Calculated properties

DFT-r2SCAN run on Cl at the Σ5 (310)[001] symmetric tilt grain boundary in bcc Mo, substituting for Mo 1.6 Å from the boundary plane, one solute atom per 0.78 nm² (remark: this method missed its lab check) finished: ΔE_seg (bulk Mo substitutional reference, negative = exothermic segregation) = -1.34 eV
DFT-r2SCAN run on Nb at the coincidence interface of Mo(110) with Ti-terminated TiN(111), substituting on the most compressed Mo site, one solute atom per 0.98 nm², matched at 14:13 surface cells, rotated by 0.8°, TiN strained by 0.2% and -2.7% (remark: not checked against measurements; an idealized interface, with no sites tried inside the TiN) finished: ΔE_seg (bulk Mo substitutional reference, negative = exothermic segregation) = 0.08 eV